First-principles data

ωB97M-V/C-PCM//B3LYP-D4 run on HBr + Ga(OH)2(NHGa(OH)2(H2O))(H2O) = Ga(OH)2(NH2)(H2O) + GaBr(OH)2(H2O) (aqueous, left to right), undissociated molecules at 1 mol/L in pure water, no explicit solvent (remark: checked against only a few measurements) finished: Gibbs free energy of reaction at 25 °C = -74.8 kJ mol⁻¹
LC-ωPBE-D3(BJ)/SMD//B3LYP-D4 run on reaction of Sn(OH)3(OGa(OH)2(H2O)) with HCl in water to yield GaCl(OH)2(H2O) and Sn(OH)4, undissociated molecules at 1 mol/L in pure water, no explicit solvent (remark: checked against only a few measurements) finished: Gibbs free energy of reaction at 25 °C = -64.0 kJ mol⁻¹
PBE0-D3(BJ)/SMD//B3LYP-D4 run on aqueous-phase conversion of Hf(OH)3(OHf(OH)3) and H3PO4 into P(O)(OH)2(OHf(OH)3) and Hf(OH)4, undissociated molecules at 1 mol/L in pure water, no explicit solvent (remark: checked against only a few measurements) finished: Gibbs free energy of reaction at 25 °C = -20.7 kJ mol⁻¹
r²SCAN-D4/SMD//B3LYP-D4 run on aqueous reaction between Si(OH)3(N(CH3)2) and HF yielding CH3(NHCH3) plus SiF(OH)3, undissociated molecules at 1 mol/L in pure water, no explicit solvent (remark: checked against only a few measurements; the continuum hydrates HF too weakly) finished: Gibbs free energy of reaction at 25 °C = -102.7 kJ mol⁻¹
r²SCAN-D4/SMD//B3LYP-D4 run on reaction of Sn(OH)2(CH3)(OSn(OH)2(CH3)) with NH3 in water to yield Sn(OH)2(CH3)(NH2) and Sn(OH)3(CH3), undissociated molecules at 1 mol/L in pure water, no explicit solvent (remark: checked against only a few measurements) finished: Gibbs free energy of reaction at 25 °C = 25.1 kJ mol⁻¹
r²SCAN-D4/SMD//B3LYP-D4 run on aqueous reaction between SiF(NH2)2(N(SiH3)2) and H2O yielding SiF(OH)(NH2)2 plus SiH3(NHSiH3), undissociated molecules at 1 mol/L in pure water, no explicit solvent (remark: checked against only a few measurements) finished: Gibbs free energy of reaction at 25 °C = -42.7 kJ mol⁻¹
DLPNO-CCSD(T)/CBS//B3LYP-D4 plus ωB97M-V/SMD solvation run on aq. reaction producing SiH3(OH) + SiF(OH)3 from HF + Si(OH)3(SiH2OH), undissociated molecules at 1 mol/L in pure water, no explicit solvent (remark: checked against only a few measurements; the continuum hydrates HF too weakly) finished: Gibbs free energy of reaction at 25 °C = -170.8 kJ mol⁻¹
LC-ωPBE-D3(BJ)/SMD//B3LYP-D4 run on reaction of Sn(OH)3(NHSn(OH)3) with HF in water to yield Sn(OH)3(NH2) and SnF(OH)3, undissociated molecules at 1 mol/L in pure water, no explicit solvent (remark: checked against only a few measurements; the continuum hydrates HF too weakly) finished: Gibbs free energy of reaction at 25 °C = -41.1 kJ mol⁻¹
DLPNO-CCSD(T)/CBS//B3LYP-D4 plus ωB97M-V/SMD solvation run on the aqueous reaction HF + Ti(OH)3(OSi(OH)3) → Si(OH)4 + TiF(OH)3, undissociated molecules at 1 mol/L in pure water, no explicit solvent (remark: checked against only a few measurements; the continuum hydrates HF too weakly) finished: Gibbs free energy of reaction at 25 °C = -35.7 kJ mol⁻¹
LC-ωPBE-D3(BJ)/SMD//B3LYP-D4 run on aqueous reaction H2O + Si(OH)2(NHSiH3)(OP(O)(OH)2) → SiH3(NH2) + Si(OH)3(OP(O)(OH)2), undissociated molecules at 1 mol/L in pure water, no explicit solvent (remark: checked against only a few measurements) finished: Gibbs free energy of reaction at 25 °C = -29.1 kJ mol⁻¹
r²SCAN-D4/SMD//B3LYP-D4 run on aq. reaction producing Ga(OH)2(ONH2)(H2O) + H2O from H2O2 + Ga(OH)2(NH2)(H2O), undissociated molecules at 1 mol/L in pure water, no explicit solvent (remark: checked against only a few measurements) finished: Gibbs free energy of reaction at 25 °C = -75.6 kJ mol⁻¹
ωB97M-V/C-PCM//B3LYP-D4 run on reaction of Sn(OH)3(OIn(OH)2(H2O)) with H2O2 in water to yield In(OH)2(OOH)(H2O) and Sn(OH)4, undissociated molecules at 1 mol/L in pure water, no explicit solvent (remark: checked against only a few measurements) finished: Gibbs free energy of reaction at 25 °C = 17.1 kJ mol⁻¹
DLPNO-CCSD(T)/CBS//B3LYP-D4 plus ωB97M-V/SMD solvation run on reaction of Si(OH)3(OAl(OH)2(H2O)) with HBr in water to yield Si(OH)4 and AlBr(OH)2(H2O), undissociated molecules at 1 mol/L in pure water, no explicit solvent (remark: checked against only a few measurements) finished: Gibbs free energy of reaction at 25 °C = -19.5 kJ mol⁻¹
PBE0-D3(BJ)/SMD//B3LYP-D4 run on aq. reaction producing SiH3(OH) + Si(OH)2(OSiH3)2 from H2O + Si(OH)(OSiH3)3, undissociated molecules at 1 mol/L in pure water, no explicit solvent (remark: checked against only a few measurements) finished: Gibbs free energy of reaction at 25 °C = 5.3 kJ mol⁻¹
ωB97M-V/SMD//B3LYP-D4 run on reaction H3PO4 + Si(OH)3(OB(OH)2) → Si(OH)3(OP(O)(OH)2) + B(OH)3 in aqueous solution, undissociated molecules at 1 mol/L in pure water, no explicit solvent (remark: checked against only a few measurements) finished: Gibbs free energy of reaction at 25 °C = -3.1 kJ mol⁻¹, electronic energy of reaction = -7.0 kJ mol⁻¹
r²SCAN-D4/SMD//B3LYP-D4 run on reaction of Hf(OH)3(OAl(OH)2(H2O)) with HCl in water to yield Al(OH)3(H2O) and HfCl(OH)3, undissociated molecules at 1 mol/L in pure water, no explicit solvent (remark: checked against only a few measurements) finished: Gibbs free energy of reaction at 25 °C = -27.3 kJ mol⁻¹